tetragonal Ti$_4$VC$_4$ in I4/m; DFT (r2SCAN); net magnetization 0.00 μ_B/atom
K₂SrHgSbAs in Pmc2₁, No. 26; DFT (r2SCAN); net magnetization 0.00 μ_B/atom
monoclinic Zn$_5$Sn$_3$VN$_9$ in P2$_1$; DFT (r2SCAN); net magnetization 0.00 μ_B/atom
TaVSn2Sb2 in F222; DFT (r2SCAN); net magnetization 0.00 μ_B/atom
Ca2Ta2O6F in Fd-3m; DFT-PBEsol; net magnetization 0.00 μ_B/atom
orthorhombic Ca$_2$N in Pbcn; DFT (r2SCAN) (remark: the magnetic order is undecided); net magnetization 0.28 μ_B/atom
AgBe₂AlO₄ in R3̄m, no. 166; DFT (r2SCAN); net magnetization 0.00 μ_B/atom
ScHf5CuTe2 in Amm2; r²SCAN+rVV10; net magnetization 0.00 μ_B/atom